DFT results

PBE+D3(BJ) run on monoclinic Mg2SiGeO6 in Cm, monoclinic (remark: doubtful: it includes the strain energy of another functional's geometry) finished: energy of mixing from MgGeO3 and MgSiO3 in the C2/m structure = 12.25 meV/atom